First-principles data

crystal & case & method & remark & result \\
\hline
amorphous InGaZnO4 (cooled at 3 K/ps) & Zn atom (bonded to 4 O; 2.64 Å from the defect) at an O vacancy holding one H (charge -1; as H on metal; the missing O was bonded to 2 In and 1 Ga; nearest metals Ga at 1.5 Å, In at 1.8 Å, In at 2.3 Å, Zn at 3.1 Å and Zn at 3.2 Å) & r²SCAN & such values missed their lab check; a learned potential made the glass; it may ionize in a larger cell; metals trap two of the electrons, and in HSE06 such forms are almost never as stable as charge +1 & ⁶⁷Zn NQCC (C_Q) -21.3 MHz; electric field gradient asymmetry parameter 0.89 \\
a-InGaZnO (In:Ga:Zn = 1:1:4) & Zn atom (bonded to 5 O; to 4 O without the defect; 3.64 Å from the defect) at an O vacancy (charge +2; the missing O was bonded to 1 In and 3 Zn; nearest metals In at 1.6 Å, Zn at 2.5 Å, Zn at 2.5 Å, Zn at 2.7 Å and Ga at 3.0 Å) & LAK on r2SCAN geometries & such values missed their lab check; a learned potential made the glass; the sign means little, as η is near 1 & ⁶⁷Zn NQCC (C_Q) 18.9 MHz \\